First-principles data

The etch step (*O)3Si(OSi(CH3)3) + HCl(g) → (*O)3SiCl + Si(CH3)3(OH)(g) (HCl replacing OSi(CH3)3) on noncrystalline SiO2 with a mixed termination of Me3SiO (2.1 per nm²) and OH (2.1 per nm²) (at the Si that starts bonded to O at 1.59, O at 1.61, O at 1.65 and O at 1.65 Å, whose 1.59 Å bond breaks, 1.45 nm² cell) was studied in HSE06-D3(BJ)//r2SCAN+rVV10 with a CCSD(T) cluster correction (remark: r2SCAN+rVV10 missed its lab check on barriers; a higher saddle may lie on the way; one patch of a glass that a learned potential made; one site of one small amorphous model; the saddle covers only a later part of the step; the saddle covers only part of the step), where its reverse barrier (from the adsorbed products) equals 0.92 eV.